Simulation summary

self-trapped-hole peroxide state (q = +2) in amorphous InGaZnO₄ by r²SCAN (remark: a learned potential made the glass; not checked against measurements, and a related check on crystals missed) => site-to-site spread (1σ) in the +2/0 transition level for sites at the top of the valence band 0.18 eV, σ[ε(+2/0) − Ev] across sites at the VBM 0.16 eV